Computed values

When HfTi2Cr3Ge3 in Amm2, no. 38 (double counting: fixed, bands: pbesol, kelvin: 600) is calculated with PBEsol+DMFT at 600 K with a fixed double counting, paramagnetic, the paramagnet's gap by DMFT is 0.0 eV, the mass enhancement by DMFT is 2.15, the electronic heat capacity coefficient γ by DMFT, per formula unit is 91.3 mJ/(mol K²), the paramagnet's largest lasting local moment along one axis by DMFT is 1.30 μB and the largest instantaneous local moment along one axis by DMFT is 2.36 μB.
When Co12Rh3Pt in R3m, no. 160 is calculated with DFT (r2SCAN), the largest atomic moment is 2.11 μB, the magnetisation is 1.62 T, the size of the spin polarisation at Fermi level is 68 % and the lead of parallel spins over the best other order is 78 meV per magnetic atom.
When chalcopyrite CdSiAs2 is calculated with DD-r2SCANH with spin-orbit coupling, the excess of the least direct gap over the band gap by DD-r2SCANH is 0.00 eV.
When Bi2Si2O5 in C2, no. 5 (treated as non-magnetic) is calculated with r2SCAN+U+rVV10, the density is 5.47 g/cm³ and the states at Fermi level is 0.013 per eV per atom.